Formula  Symmetry  Method  Result
CaRhGe$_{3}$  No. 107  r2SCAN  calculated bandgap 0.00 eV
Fe$_{4}$NiGe$_{2}$  No. 166  r2SCAN  EFG tensor eigenvalue V$_{zz}$ for Ni -3.10 ×10²¹ V/m²; asymmetry parameter of the electric field gradient at Ni 0.00; absolute value of the nuclear quadrupole coupling constant of nickel 12.1 MHz; highest nuclear quadrupole resonance frequency of nickel 6.07 MHz; EFG tensor eigenvalue V$_{zz}$ for Ge 4.34 ×10²¹ V/m²; asymmetry parameter of the electric field gradient at Ge 0.00
LaMgAuZn$_{2}$  No. 44  r2SCAN  heat of formation -0.49 eV atom⁻¹
LaCu4Al  Cmmm  r2SCAN  interband contribution to ε$_{2}$ at 3 eV 9.9; interband contribution to ε$_{2}$ at 5 eV 8.6